The Ta_Hf–Nᵢ pair in m-HfO₂ (most stable geometry for each charge state) was studied in DD-r2SCAN (remark: the pair may not be bound; not checked against measurements), where its relaxation volume (charge +3, Fermi level at the valence band top) equals -0.5 Å³ and its relaxation volume (charge +3, Fermi level at the conduction band bottom) equals 3.3 Å³.

B on Si's site next to vanadium (V, which isn't a vacancy) on Si's site in 4H-SiC (space group P63mc) (in its lowest form at each charge) was studied in r2SCAN (remark: not checked against measurements), where its relaxation volume (charge -1, Fermi level at the valence band top) equals -2.6 Å³, its relaxation volume (charge -1, Fermi level at the conduction band bottom) equals -3.0 Å³, its slope of the formation energy with tensile biaxial strain in the (001) plane (charge -1, Fermi level at the valence band top) equals 73 meV/%, its slope of the formation energy with tensile strain under uniaxial stress along [100] (charge -1, Fermi level at the valence band top, minimum over orientations) equals 21 meV/% and its slope of the formation energy with tensile strain under uniaxial stress along [100] (charge -1, Fermi level at the valence band top, maximum over orientations) equals 43 meV/%.

O on N's site next to Sc on Al's site in wurtzite AlN (space group P63mc) (in its lowest form at each charge) was studied in HSE06 (remark: not checked against measurements), where its relaxation volume (charge -1, Fermi level at the valence band top) equals 12.4 Å³, its relaxation volume (charge -1, Fermi level at the conduction band bottom) equals 5.4 Å³, its slope of the formation energy with tensile biaxial strain in the (001) plane (charge -1, Fermi level at the valence band top) equals -297 meV/%, its slope of the formation energy with tensile strain under uniaxial stress along [100] (charge -1, Fermi level at the valence band top, minimum over orientations) equals -113 meV/% and its slope of the formation energy with tensile strain under uniaxial stress along [100] (charge -1, Fermi level at the valence band top, maximum over orientations) equals -101 meV/%.

The C_O–Mg_Hf pair in HfO₄Zr (space group #7) (chemically ordered alloy, most stable configuration at every charge state) was studied in DD-r2SCAN (remark: not checked against measurements), where its relaxation volume (charge -1, Fermi level at the valence band top) equals 5.7 Å³ and its relaxation volume (charge -1, Fermi level at the conduction band bottom) equals 3.6 Å³.

Within HSE06, the Zn_Ga–Zn_Ga pair in beta-Ga₂O₃ (space group #12) (most stable geometry for each charge state) (remark: not checked against measurements) is found to have a relaxation volume (charge 0) of 9.0 Å³, a slope of the formation energy with tensile biaxial strain in the (001) plane (charge 0) of -222 meV/% and a slope of the formation energy with tensile strain under uniaxial stress along [100] (charge 0) of -123 meV/%.

Within HSE06, As on C's site next to Be on C's site in C (space group Fd-3m) (in its lowest form at each charge) is found to have a relaxation volume (charge -1, Fermi level at the valence band top) of 13.8 Å³, a relaxation volume (charge -1, Fermi level at the conduction band bottom) of 12.9 Å³, a slope of the formation energy with tensile biaxial strain in the (001) plane (charge -1, Fermi level at the valence band top) of -711 meV/%, a slope of the formation energy with tensile strain under uniaxial stress along [110] (charge -1, Fermi level at the valence band top, minimum over orientations) of -372 meV/% and a slope of the formation energy with tensile strain under uniaxial stress along [110] (charge -1, Fermi level at the valence band top, maximum over orientations) of -332 meV/%.

B on Be's site next to B on Be's site in wurtzite BeO (space group P63mc) (in its lowest form at each charge) was studied in DD-r2SCAN (remark: not checked against measurements), where its relaxation volume (charge -1, Fermi level at the valence band top) equals 8.1 Å³, its relaxation volume (charge -1, Fermi level at the conduction band bottom) equals 0.0 Å³, its slope of the formation energy with tensile biaxial strain in the (001) plane (charge -1, Fermi level at the valence band top) equals -328 meV/%, its slope of the formation energy with tensile strain under uniaxial stress along [100] (charge -1, Fermi level at the valence band top, minimum over orientations) equals -170 meV/% and its slope of the formation energy with tensile strain under uniaxial stress along [100] (charge -1, Fermi level at the valence band top, maximum over orientations) equals -39 meV/%.

Heᵢ in Co (space group #194) (FM, other low-energy site, He–Co CN = 4, distance to nearest ideal Co site = 1.39 Å) was studied in RPBE (remark: rough, from a coarse k-mesh), where its relaxation volume equals 9.1 Å³.

Interstitial Ca in rutile SnO2 (space group P42/mnm) (in the lowest form on its migration path) was studied in r2SCAN (remark: not checked against measurements), where its relaxation volume (charge +2, Fermi level at the valence band top) equals 16.2 Å³ and its relaxation volume (charge +2, Fermi level at the conduction band bottom) equals 33.4 Å³.

Within r2SCAN, C at a vacancy trap on the Ir sublattice of IrO₂ (space group #136) (C coordinated by 3 O) (remark: rough, from a coarse k-mesh) is found to have a relaxation volume of -1.6 Å³.

Ir_Ge in rutile GeO₂ (most stable geometry for each charge state) was studied in DD-r2SCAN (remark: not checked against measurements), where its relaxation volume (charge 0) equals 4.7 Å³.

Within r2SCAN, Co_Al in rhombohedral AlLaO₃ (most stable geometry for each charge state) (remark: rough, as the host's stress is far from linear; not checked against measurements) is found to have a relaxation volume (charge -1, Fermi level at the valence band top) of 8.7 Å³ and a relaxation volume (charge -1, Fermi level at the conduction band bottom) of 9.6 Å³.

La on Al's site next to Y on Al's site in alpha-Al2O3 (space group R-3c) (in its lowest form at each charge) was studied in r2SCAN (remark: not checked against measurements), where its relaxation volume (charge 0) equals 30.6 Å³, its slope of the formation energy with tensile biaxial strain in the (001) plane (charge 0) equals -1048 meV/%, its slope of the formation energy with tensile strain under uniaxial stress along [100] (charge 0, minimum over orientations) equals -389 meV/% and its slope of the formation energy with tensile strain under uniaxial stress along [100] (charge 0, maximum over orientations) equals -352 meV/%.

Within HSE06, the Al_Zn–Hᵢ pair in TeZn (most stable geometry for each charge state) (remark: the pair may not be bound; not checked against measurements) is found to have a relaxation volume (charge +2, Fermi level at the valence band top) of 27.7 Å³, a relaxation volume (charge +2, Fermi level at the conduction band bottom) of 62.8 Å³, a slope of the formation energy with tensile biaxial strain in the (001) plane (charge +2, Fermi level at the valence band top, minimum over orientations) of -86 meV/%, a slope of the formation energy with tensile biaxial strain in the (001) plane (charge +2, Fermi level at the valence band top, maximum over orientations) of -72 meV/%, a slope of the formation energy with tensile strain under uniaxial stress along [110] (charge +2, Fermi level at the valence band top, minimum over orientations) of -53 meV/% and a slope of the formation energy with tensile strain under uniaxial stress along [110] (charge +2, Fermi level at the valence band top, maximum over orientations) of -31 meV/%.

Co on Ta's site next to a vacancy of Ta in Ta (space group Im-3m) (in the lowest form on its migration path) was studied in PBEsol (remark: this method missed its lab check), where its relaxation volume equals -16.1 Å³.

Sc_Zn in SeZn (most stable geometry for each charge state) was studied in DD-r2SCAN (remark: not checked against measurements), where its relaxation volume (charge +1, Fermi level at the valence band top) equals 14.6 Å³, its relaxation volume (charge +1, Fermi level at the conduction band bottom) equals 25.8 Å³, its slope of the formation energy with tensile biaxial strain in the (001) plane (charge +1, Fermi level at the valence band top) equals -50 meV/% and its slope of the formation energy with tensile strain under uniaxial stress along [110] (charge +1, Fermi level at the valence band top) equals -25 meV/%.